Computed values

[DFT-HSE06] rhombohedral scandium carbide Sc2C (R-3m), at the lattice parameters of Y2C: density of states within about 0.2 eV of the Fermi energy = 0.700 states/eV per atom, average Fermi velocity = 2.866 10⁵ m/s
[DFT-PBEsol] orthorhombic NbVSiGe (Pmm2), at the lattice parameters of TiNbSiGe: density of states within about 0.2 eV of the Fermi energy = 0.724 states/eV per atom, average Fermi velocity = 4.440 10⁵ m/s, direction-averaged ω_p = 5.345 eV, ρ × λ (directional average) = 8.857 10⁻¹⁶ Ω m²
[MS2] cubic intermetallic BaSrPdAg (F-43m): density of states within about 0.2 eV of the Fermi energy = 0.571 states/eV per atom, average Fermi velocity = 5.376 10⁵ m/s
[DFT-r2SCAN] rhombohedral indium chromium oxide InCrO2 (R-3m), biaxially strained by +0.5% in the (11-20) plane: density of states within about 0.2 eV of the Fermi energy = 0.021 states/eV per atom, spin polarization P close to the Fermi level = -1.46 %, maximum site-projected spin moment = 2.604 Bohr magnetons, energy relative to the unstrained structure = 0.723 meV/atom, avg. in-plane stress (+ = tension) = 1.802 GPa
[r2SCAN+rVV10] tetragonal nickel indium phosphide Ni5InP (P4/mmm): density of states within about 0.2 eV of the Fermi energy = 0.204 states/eV per atom
[r2SCAN+SOC] trigonal hafnium niobium indium carbide HfNbInC (P-3m1): density of states within about 0.2 eV of the Fermi energy = 0.263 states/eV per atom
[DFT-PBEsol] orthorhombic intermetallic PdAl (Pmmn): density of states within about 0.2 eV of the Fermi energy = 0.476 states/eV per atom, average Fermi velocity = 6.421 10⁵ m/s
[DFT-r2SCAN] orthorhombic intermetallic HfAl5 (Cmmm): density of states within about 0.2 eV of the Fermi energy = 0.521 states/eV per atom
[DFT-r2SCAN] tetragonal intermetallic YTaGa (P4/nmm): density of states within about 0.2 eV of the Fermi energy = 0.484 states/eV per atom, direction-averaged ω_p = 3.420 eV, ħω_p,ab = 4.154 eV, ρ × λ (directional average) = 24.21 10⁻¹⁶ Ω m², in-plane ρλ product = 16.54 10⁻¹⁶ Ω m², product of resistivity and electron mean free path along the c direction = 337.0 10⁻¹⁶ Ω m²
[optB86b-vdW] rhombohedral intermetallic Hf2Mn3Fe (R-3m): density of states within about 0.2 eV of the Fermi energy = 0.975 states/eV per atom, spin polarization P close to the Fermi level = 4.68 %, maximum site-projected spin moment = 1.437 Bohr magnetons
[rVV10] MgZrPd2 (Fm-3m): density of states within about 0.2 eV of the Fermi energy = 0.684 states/eV per atom, average Fermi velocity = 4.946 10⁵ m/s
[rVV10] monoclinic SnTiS3Se (Cm): density of states within about 0.2 eV of the Fermi energy = 0.214 states/eV per atom
[r2SCAN+rVV10] trigonal MoNbSeTe3 (P3m1), (0001) in-plane biaxial strain of +3%, no out-of-plane cell relaxation (remark: doubtful: two programs disagree under rVV10): density of states within about 0.2 eV of the Fermi energy = 0.274 states/eV per atom
[AM05] tetragonal tin lead silicide Sn2PbSi (I-42d), uniaxial strain ε = +1% along [110]: density of states within about 0.2 eV of the Fermi energy = 0.082 states/eV per atom
[DFT-HSE06] CoSn2 (I4/mcm): density of states within about 0.2 eV of the Fermi energy = 0.316 states/eV per atom
[DFT-HSE06] rhombohedral zirconium aluminum nitride Zr2AlN (R-3m), at the lattice parameters of Ti2AlN: density of states within about 0.2 eV of the Fermi energy = 0.240 states/eV per atom, average Fermi velocity = 6.604 10⁵ m/s
[HSE12s+SOC] tetragonal intermetallic Mg4PdIn (I422): density of states within about 0.2 eV of the Fermi energy = 0.290 states/eV per atom
[vdW-DF] tetragonal intermetallic Ta3RuCd2 (P4/mmm): density of states within about 0.2 eV of the Fermi energy = 0.923 states/eV per atom
[DFT-PBEsol] rhombohedral yttrium aluminum selenide Y2Al2Se (R-3m), at the lattice parameters of Y2Ga2Se: density of states within about 0.2 eV of the Fermi energy = 0.285 states/eV per atom, direction-averaged ω_p = 2.879 eV, ħω_p,ab = 2.768 eV, Drude ħω_p (c-axis component) = 3.089 eV, ρ × λ (directional average) = 33.28 10⁻¹⁶ Ω m², in-plane ρλ product = 35.02 10⁻¹⁶ Ω m²
[DFT-HSE06] trigonal intermetallic RuCu3Ni2 (P3m1): density of states within about 0.2 eV of the Fermi energy = 0.330 states/eV per atom, spin polarization P close to the Fermi level = -18.59 %, maximum site-projected spin moment = 1.132 Bohr magnetons
[WC] tetragonal intermetallic FePdCu2 (P4mm): density of states within about 0.2 eV of the Fermi energy = 0.598 states/eV per atom, average Fermi velocity = 4.265 10⁵ m/s, spin polarization P close to the Fermi level = -45.27 %, maximum site-projected spin moment = 2.836 Bohr magnetons
[DFT-HSE06] tetragonal intermetallic Ti4NiAl (I422): density of states within about 0.2 eV of the Fermi energy = 0.846 states/eV per atom
[DFT-HSE06] W8NbMo (P-1), -3% biaxial strain in the (001) plane: density of states within about 0.2 eV of the Fermi energy = 0.337 states/eV per atom, energy relative to the unstrained structure = 50.90 meV/atom, avg. in-plane stress (+ = tension) = -17.55 GPa
[DFT-PBEsol] tetragonal calcium iridium platinum silicide CaIrPtSi2 (I-4m2): density of states within about 0.2 eV of the Fermi energy = 0.357 states/eV per atom, Voigt–Reuss–Hill shear modulus = 85.64 GPa, VRH Young's modulus = 216.0 GPa, C11 = 248.9 GPa, C12 = 107.8 GPa, C13 = 99.40 GPa
[AM05] C49 TiSi2 (Cmcm), +1% biaxial strain in the (100) plane: density of states within about 0.2 eV of the Fermi energy = 0.264 states/eV per atom, energy relative to the unstrained structure = 2.275 meV/atom, avg. in-plane stress (+ = tension) = 2.637 GPa
[DFT-PBEsol] Ti7Ge (Pm-3), on the lattice of V7Ge: density of states within about 0.2 eV of the Fermi energy = 1.404 states/eV per atom
[DFT-PBEsol] cubic intermetallic HfTiMo2 (Fm-3m): density of states within about 0.2 eV of the Fermi energy = 1.536 states/eV per atom, average Fermi velocity = 4.432 10⁵ m/s, direction-averaged ω_p = 8.019 eV, ρ × λ (directional average) = 4.358 10⁻¹⁶ Ω m²
[vdW-DF-cx] tetragonal intermetallic WRuNi2 (P4/mmm): density of states within about 0.2 eV of the Fermi energy = 0.709 states/eV per atom, average Fermi velocity = 2.800 10⁵ m/s
[r2SCAN+SOC] tetragonal Ta2GeSi3 (P4mm): density of states within about 0.2 eV of the Fermi energy = 0.252 states/eV per atom
[DFT-PBEsol] orthorhombic intermetallic MgZrNi2 (Amm2): density of states within about 0.2 eV of the Fermi energy = 0.706 states/eV per atom, Voigt–Reuss–Hill shear modulus = 37.18 GPa, VRH Young's modulus = 100.3 GPa, direction-averaged ω_p = 3.873 eV, ρ × λ (directional average) = 13.17 10⁻¹⁶ Ω m², ν_H = 0.348
[DFT-PBEsol] rhombohedral intermetallic Ir3Au (R-3m): density of states within about 0.2 eV of the Fermi energy = 0.913 states/eV per atom, average Fermi velocity = 5.261 10⁵ m/s
[DFT-HSE06] tetragonal calcium palladium aluminum silicide CaPdAlSi2 (I-4m2): density of states within about 0.2 eV of the Fermi energy = 0.177 states/eV per atom